Simulation summary

| Compound | Space group | System | Functional | Result | measured |
|---|---|---|---|---|---|
| ordered CdSe0.5Te0.5 | Cm | +1% biaxial strain in the (001) plane | HSE06@PBE | computed energy band gap 1.13 eV | - |
| LaPd3Se4 (lanthanum palladium selenide) | Pm-3n | +1.5% biaxial strain in the (110) plane, other dimensions held | PET-MAD-S 1.6 (machine-learned potential) | strain energy per atom 6.391 meV atom⁻¹; average of the two in-plane principal stresses (tension taken as positive) 2.968 GPa | - |
| ordered GaP0.2As0.8 | R3m | +1% biaxial strain in the (0001) plane | r²SCAN | computed direct gap Eg,dir 0.988 eV | unstrained GaP0.2As0.8 (alloy, F-43m): band gap 1.65 eV (300 K, direct, electroreflectance) |
| ordered Ga0.5In0.5N | Cm | - | LDA | atomic volume 13.0 Å³ per atom | - |